Computed values

r2SCAN with independent particles and HSE06's gap, where absorption reaches 1 per μm predicts that BaGa$_2$GeSe$_6$ (P1, triclinic) (gap: HSE06, wavelength: 589, thickness: 500) has an E(α = 1 μm⁻¹) of 2.97 eV.
r2SCAN+rVV10 with independent particles and HSE06's gap, where absorption reaches 1 per μm gives SrICl (Pnma) (gap: HSE06, wavelength: 589, thickness: 500) an E(α = 1 μm⁻¹) of 5.58 eV.
r2SCAN+U with independent particles and HSE06's gap, where absorption reaches 1 per μm predicts that FeAlF$_5$ (Immm, orthorhombic) (gap: HSE06, wavelength: 589, thickness: 500) (remark: 2.50 eV above the gap) has an E(α = 1 μm⁻¹) of 7.14 eV.
r2SCAN with independent particles and HSE06's gap, where absorption reaches 1 per μm gives La$_2$O$_2$Te (I4/mmm, tetragonal) (gap: HSE06, wavelength: 589, thickness: 500) (remark: by direct transitions alone, 0.29 eV above the indirect gap) an E(α = 1 μm⁻¹) of 3.06 eV.